Calculated properties

PW91 run on monoclinic Cu₃AgAs₄S₄ [Pm, no. 6] finished: density of states within about 0.4 eV of the Fermi level = 0.099 states/eV per atom
GGA-PBE run on hexagonal Mn₄TaSc [P-6m2, no. 187] finished: density of states within about 0.4 eV of the Fermi level = 1.270 states/eV per atom
r²SCAN+rVV10 run on trigonal W₂Ta₂Se₅Te₃ [P3m1, no. 156], under biaxial strain of +3% in the (0001) plane (remark: doubtful: the average over energy may be far from the value at the Fermi level itself, and can even change the other way) finished: density of states within about 0.4 eV of the Fermi level = 0.366 states/eV per atom
r²SCAN run on HfTaAlC [P63mc] finished: density of states within about 0.4 eV of the Fermi level = 0.287 states/eV per atom
r²SCAN run on rhombohedral TiZr₆N₇ [R-3m, no. 166] finished: density of states within about 0.4 eV of the Fermi level = 0.326 states/eV per atom
DFT-LDA run on monoclinic Ti₂ZrHfN₂ [P2₁, no. 4], under biaxial strain of -3.6% in the (010) plane finished: density of states within about 0.4 eV of the Fermi level = 0.576 states/eV per atom
GGA-PBE run on orthorhombic In₂Ag₉Au [Cmmm, no. 65], (001) in-plane biaxial strain of +2.4%, no out-of-plane cell relaxation finished: density of states within about 0.4 eV of the Fermi level = 0.307 states/eV per atom, mean in-plane stress, positive in tension = 3.666 GPa
LAK run on orthorhombic Ti₂ZrHfSi₈ [C222, no. 21], shear strain of +3.6% between the [100] and [001] directions finished: density of states within about 0.4 eV of the Fermi level = 0.308 states/eV per atom
r²SCAN run on CsOs2O6 [Fd-3m], +3% biaxial strain in the (001) plane, other dimensions held finished: density of states within about 0.4 eV of the Fermi level = 0.656 states/eV per atom, energy relative to the unstrained cell = 25.52 meV/atom, mean in-plane stress, positive in tension = 9.038 GPa
r²SCAN+rVV10 run on orthorhombic VTaO₅ [Cmmm, no. 65] finished: density of states within about 0.4 eV of the Fermi level = 0.103 states/eV per atom
DFT-LDA run on Ta3AlC2 [P63/mmc], +2% uniaxial strain along [0001] finished: density of states within about 0.4 eV of the Fermi level = 0.191 states/eV per atom
GGA-PBE run on orthorhombic Sn₄Ag₆CdLi₅ [Fmm2, no. 42], -1% [001] uniaxial strain finished: density of states within about 0.4 eV of the Fermi level = 0.276 states/eV per atom, energy relative to the unstrained cell = 0.361 meV/atom, uniaxial stress, positive in tension = -0.567 GPa